GGA-PBEsol run on AgInI4 [I-4] finished: C13 = 6.75 GPa, C33 = 14.00 GPa, C44 = 7.18 GPa, polycrystalline Poisson's ratio ν (Hill average) = 0.240, longitudinal sound velocity v_l (polycrystalline) = 1.647 km/s, shear sound speed (polycrystalline) = 0.963 km/s
GGA-PBEsol run on ScRhZn2 [I4/mmm, #139] finished: C13 = 110.0 GPa, C33 = 159.9 GPa, C44 = 85.92 GPa, ħω_p (directional average) = 5.279 eV, basal-plane Drude plasma energy ħω_p = 5.670 eV, c-axis Drude plasma frequency = 4.395 eV
GGA-PBEsol run on FeCo2Mg4 [I4/mmm] finished: C13 = 55.55 GPa, C33 = 64.59 GPa, C44 = 58.95 GPa, max. atomic spin moment m_s = 2.206 μB, polycrystalline Poisson's ratio ν (Hill average) = 0.294, longitudinal sound velocity v_l (polycrystalline) = 5.064 km/s
GGA-PBEsol run on ScGa2AlN4 [P-4m2, #115] finished: C13 = 144.2 GPa, C33 = 243.0 GPa, C44 = 75.21 GPa, polycrystalline Poisson's ratio ν (Hill average) = 0.326, longitudinal sound velocity v_l (polycrystalline) = 7.604 km/s, shear sound speed (polycrystalline) = 3.867 km/s